## ringwoodite (dimagnesium silicate)
DFT (LDA) results
calculated VBM–CBM gap: 4.7 eV
observed: Mg2SiO4 (forsterite, Pnma): band gap = 8.7 eV (300 K, normal-incidence specular reflectance)

## Bi₄Sb₂Te₉, nanosheet, +0.5% biaxial strain in its plane
PBE+D3 results
calculated VBM–CBM gap: 0.8 eV